First-principles data

With r²SCAN, we obtain for Hf replacing vanadium (Hf_{V}) in MgCu₂V₂O₈ (C2/m) (1 out of 4) (remark: not the ground state) a D(E) averaged from about 0.4 eV below to about 0.4 eV above EF of 0.117 states/eV per atom, an electron spin polarization in an energy window around EF of 92.27 %, a cell spin magnetic moment of 3 Bohr magnetons and a highest spin moment of any atom of 0.635 Bohr magnetons.
Calculations on a neutral Zr-on-Sn antisite (Zr_{Sn}) in Zr₆CoSn₂ (P-62m) (supercell of 27 atoms) with r²SCAN yield a D(E) averaged from about 0.4 eV below to about 0.4 eV above EF of 0.951 states/eV per atom.
Calculations on a neutral Ga vacancy (V_{Ga}) (site 2 of 2) in MnRh₄NiGa₂ (P4/mmm) (supercell of 32 atoms) with r²SCAN yield a D(E) averaged from about 0.4 eV below to about 0.4 eV above EF of 0.626 states/eV per atom, an electron spin polarization in an energy window around EF of 24.13 %, a cell spin magnetic moment of 26.37 Bohr magnetons and a highest spin moment of any atom of 3.870 Bohr magnetons.
With r²SCAN, we obtain for Sn₄S₃Se₂Te₃ (P3m1) a D(E) averaged from about 0.4 eV below to about 0.4 eV above EF of 0.226 states/eV per atom.
With vdW-DF-C09, we obtain for Sc₃Si₅ (P31m) a D(E) averaged from about 0.4 eV below to about 0.4 eV above EF of 0.366 states/eV per atom.
Calculations on Mn replacing Ni (Mn_{Ni}) (site 1 of 2) in FePdNi₆ (P-6m2) (1 out of 18) with r²SCAN+rVV10 yield a D(E) averaged from about 0.4 eV below to about 0.4 eV above EF of 0.925 states/eV per atom, an electron spin polarization in an energy window around EF of -67.14 %, a cell spin magnetic moment of 26.27 Bohr magnetons and a highest spin moment of any atom of 3.673 Bohr magnetons.
Calculations on BaPt3Ni2 (P6/mmm) with r²SCAN yield a D(E) averaged from about 0.4 eV below to about 0.4 eV above EF of 0.950 states/eV per atom.
Calculations on a neutral Pd vacancy (V_{Pd}) (next to 6 Ni, 2 Pd and 4 Sn) in Pd₃Ni₃Sn₂ (Pmmm) (supercell of 32 atoms) with r²SCAN+rVV10 yield a D(E) averaged from about 0.4 eV below to about 0.4 eV above EF of 0.665 states/eV per atom.